Computed values

When the gas-phase ligand exchange Zr(N(CH3)2)4 + AlCl3 → Zr(N(CH3)2)3Cl + Al(N(CH3)2)Cl2 is calculated with ωB97X-D3(BJ), the Zr-Cl distance (new bond in the first product) is 2.42 Å, the Zr-Cl Mayer bond order (new bond in the first product) is 0.97, the Hirshfeld charge on the Zr in the first product is 0.62 e, the Al-N distance (new bond in the second product) is 1.75 Å, the Al-N Mayer bond order (new bond in the second product) is 1.25 and the Hirshfeld charge on the Al in the second product is 0.55 e.